scission of CHCCHCHCC* into CCHCHCC* and CH* on Al-terminated ZrAl₃ (110) in the D0₂₃ (ZrAl3-type) structure by rev-vdW-DF2 => C···C distance in the TS, breaking bond 2.32 angstrom, imaginary frequency of the transition state (magnitude, rigid slab) 177 cm⁻¹, net atomic Bader charges summed over the adsorbate in the transition state -5.02 e, ZPE(TS) − ZPE(reactant state) -0.07 eV
gallium zinc oxide (amorphous, 1 Ga per 5 Zn), O atom (bonded to 1 Ga and 3 Zn; 3.60 Å from the defect) at interstitial H (charge -1; as a hydroxyl; nearest metals Zn at 2.4 Å, Zn at 2.4 Å, Zn at 2.5 Å, Ga at 2.6 Å and Zn at 2.8 Å) by HSE06 on r2SCAN geometries (remark: such values missed their lab check; a learned potential made the glass; metals trap two of the electrons, and in HSE06 such forms are almost never as stable as charge +1) => nuclear quadrupole coupling constant C_Q of ¹⁷O 4.57 MHz
HfO2 (Pca21), C on O's site next to Zr on Hf's site, charge +1, spin 1/2, on the O site with 4 Hf at a mean 2.18 Å, about C1 symmetry, nucleus: O with 1 C at 1.43 Å, 3 Hf at 2.13 to 2.74 Å and 1 Zr at 2.18 Å, 1.43 Å from the atom with the most spin by r2SCAN on HSE06 geometries (remark: the electron may be partly the host's own; in a test radical the isotropic part was over 25% off the all-electron value) => isotropic ¹⁷O HFCC -22.1 MHz, anisotropic part b of the ¹⁷O hyperfine interaction (A∥ = a_iso + 2b) -17.2 MHz
gas-phase dissociative electron attachment e⁻ + MnCp(CO)(CNMe) → MnCp(CNMe)⁻ + CO, CNMe: methyl isocyanide by PBE0-D3(BJ)//ωB97X-D3(BJ) (remark: not checked against measurements; a ground state's spin is unsure) => thermodynamic threshold (T = 0 K) 0.71 eV
OH-terminated α-cristobalite SiO₂(101), 4.9 single SiOH/nm², reaction O-H* + V(NEtMe)4 → O-V(NEtMe)3* + HNEtMe (first ligand exchange), surface supercell of 1.63 nm² by rev-vdW-DF2//r2SCAN+rVV10 (remark: r2SCAN+rVV10 missed its lab check on barriers; a barrierless path may exist; a higher saddle may lie on the way; other bonds change too; the saddle covers only a later part of the step) => maximum uphill energy along the full pathway through desorption, from any state to any later one 0.54 eV
Ge (germanium) (Fd3̄m), ordered alloy with C substituting for 1 of 16 Ge atoms, Ge₁₅C (F4̄3m), uncharged cell, stretched in the [111] direction with all other strains free to relax by PBEsol => σ_true (tension, ε = 1%) 1.18 GPa, σ_true (tension, ε = 2.5%) 3.06 GPa, σ_true (tension, ε = 5%) 6.08 GPa, σ_true (tension, ε = 7.5%) 8.64 GPa, σ_true (tension, ε = 10%) 10.4 GPa, σ_true (tension, ε = 11.2%) 10.6 GPa
reaction Ru(CH2CHCH2)2(cod)* → Ru(CH2CHCH2)(cod)* + CH2CHCH2* on Ru(0001) precovered with 10.1 H per nm², 1.59 nm² cell, cod: 1,5-cyclooctadiene by rev-vdW-DF2 (remark: this method missed its lab check on clean surfaces' barriers; the search may have missed a lower arrangement of the layer; the clean surface's value is doubtful) => transition-state energy relative to that on the clean surface, both referenced to the gas phase 0.44 eV
rutile GeO2 (P42/mnm), Sb on Ge's site next to a vacancy of Ge, charge -2, spin 1/2, about C1 symmetry, nucleus: Ge with 6 O at 1.74 to 1.96 Å, 1.91 Å from the atom with the most spin by HSE06 (remark: the isotropic part lacks core polarization) => ⁷³Ge hyperfine principal value A_1 (ordered by increasing magnitude) 10.5 MHz, intermediate-magnitude principal value of the ⁷³Ge hyperfine tensor 10.6 MHz, ⁷³Ge principal hyperfine coupling constant (largest in magnitude) 11.3 MHz
product complex of the gas-phase protolysis RhCp(CO)2 + CH3CH2OH → Rh(CH3CH2O)(CO)2 + CpH, spin-zero state by r2SCAN-D4//ωB97X-D3(BJ) (remark: not checked against measurements) => ΔH_298 with respect to the isolated reactants 56.1 kJ mol⁻¹
HfZrO4 (Pc), Al on Zr's site next to interstitial H, net spin 1 μB at charge -1 and 0 μB at charge -2, in a metastable form at charge -2 by r2SCAN (remark: one charge is never the lowest (negative U); one charge would lose its carrier to a band; such energies were too low in their lab check) => vertical optical transition energy for electron ionization at q = -2 0.60 eV
one magnesium atom adsorbed on a 1T-phase ZrS₂ monolayer by transition-state theory on rev-vdW-DF2 with r2SCAN+rVV10's prefactor (remark: the same calculation in r2SCAN+rVV10 missed its lab check on barriers) => site-to-site jump frequency per path along the easiest direction at 25 °C 1100 s⁻¹, site-to-site jump frequency per path along the easiest direction at 100 °C 97000 s⁻¹, site-to-site jump frequency per path along the easiest direction at 250 °C 1.7e+07 s⁻¹, site-to-site jump frequency per path along the easiest direction at 400 °C 2.9e+08 s⁻¹
amorphous In-Ga-Zn-O (In:Ga:Zn = 1:4:1), O atom (bonded to 1 In and 2 Ga; 2.75 Å from the defect) at an O vacancy (charge +2; the missing O was bonded to 1 In, 2 Ga and 1 Zn; nearest metals In at 2.4 Å, Ga at 2.5 Å, Zn at 2.7 Å, Ga at 2.8 Å and Zn at 3.2 Å) by r2SCAN (remark: such values missed their lab check; a learned potential made the glass; includes a lasting rearrangement of the glass; the sign means little, as η is near 1) => nuclear quadrupole coupling constant C_Q of ¹⁷O 4.80 MHz, quadrupole asymmetry parameter η 0.91
InGaZnO₄ (IGZO) (P2/m), Rh-for-Ga substitution, row-ordered Ga/Zn, charge state -1, S = 1/2, approximate Cs symmetry by DD-PBE0 on HSE06 geometries => combined contribution of all gallium atoms to the net spin magnetisation 0.00 electrons, combined contribution of all indium atoms to the net spin magnetisation 0.00 electrons, combined contribution of all oxygen atoms to the net spin magnetisation 0.16 electrons, combined contribution of all rhodium atoms to the net spin magnetisation 0.81 electrons, combined contribution of all zinc atoms to the net spin magnetisation 0.03 electrons
NbN (niobium mononitride) (P6̄m2), Cd diffusion by exchange with a vacancy, occupying the N lattice site, associated with a missing N atom by RPBE on r2SCAN geometries (remark: not checked against measurements; a structure wasn't relaxed in its final electronic state) => solute–vacancy binding enthalpy at 0 K (positive when the pair is bound) 0.71 eV
amorphous Al₂SiO₅ network, one Kr atom, guest stationary in the most stable position of one cell, its centre 2.91 Å from the nearest atom of the empty glass, nearest guest–host pair Kr–O at 3.01 Å by r2SCAN+rVV10 (remark: a learned potential made the glass) => Bader topological charge of Kr 0.00 e, largest atomic displacement u_max (glass atoms only) 0.11 angstrom, strain energy of the glass network 0.04 eV
indium gallium oxide (amorphous, 3 In per 1 Ga), O atom (bonded to 1 In and 2 Ga at 1.81 to 2.13 Å), defect-free quenched configuration #8 by r2SCAN (remark: such values missed their lab check; a learned potential made the glass) => nuclear quadrupole coupling constant C_Q of ¹⁷O 6.12 MHz, quadrupole asymmetry parameter η 0.24